Calculated properties

When an atomically thin sheet of α-germanium(II) selenide in Pnma (4-layer stack) is calculated with rev-vdW-DF2, the ⟨dNN⟩ is 2.573 angstrom, the vertical distance between the top and bottom atoms is 19.18 angstrom and the average interlayer spacing is 5.519 angstrom.
When the (110) ordered CsBr₀.₅I₀.₅ surface in P4/mmm (6.2 Å thick layer) is calculated with r²SCAN, the ⟨dNN⟩ is 3.707 angstrom, the slab thickness d between the centres of the outermost atoms is 3.371 angstrom and the smallest interatomic separation is 3.631 angstrom.
We ran PBEsol on the (112̄0) PdNi surface in P6̄m2 (5.3 Å thick layer) and found that its ⟨dNN⟩ is 2.430 angstrom, its slab thickness d between the centres of the outermost atoms is 4.135 angstrom and its smallest interatomic separation is 2.355 angstrom.
When the (010) Ga₂AlPAs₂ surface in Imm2 (6.0 Å thick layer) is calculated with PBE, the ⟨dNN⟩ is 2.424 angstrom, the slab thickness d between the centres of the outermost atoms is 4.541 angstrom and the smallest interatomic separation is 2.361 angstrom.
When the (112̄0) ScAuSi surface in P6̄m2 (8.4 Å thick layer) is calculated with r²SCAN, the ⟨dNN⟩ is 2.589 angstrom, the slab thickness d between the centres of the outermost atoms is 6.434 angstrom and the smallest interatomic separation is 2.465 angstrom.
We ran PBEsol on the (110) CoNi₂Al₃ surface in P4/mmm (4.0 Å thick layer) and found that its ⟨dNN⟩ is 2.461 angstrom, its slab thickness d between the centres of the outermost atoms is 2.187 angstrom and its smallest interatomic separation is 2.459 angstrom.
When the (010) ordered PtGe₀.₅Si₀.₅ surface in Pmc2₁ (12.2 Å thick layer) is calculated with PBE, the ⟨dNN⟩ is 2.423 angstrom, the slab thickness d between the centres of the outermost atoms is 10.73 angstrom and the smallest interatomic separation is 2.344 angstrom.
When a (100) surface slab of PtZnAl₄ (thickness ~9 Å, Ga replacing the outermost Al atoms) is calculated with LDA, the ⟨dNN⟩ is 2.507 angstrom, the vertical distance between the top and bottom atoms is 7.317 angstrom and the distance from a substituted site to the nearest host atom in the film is 2.488 angstrom.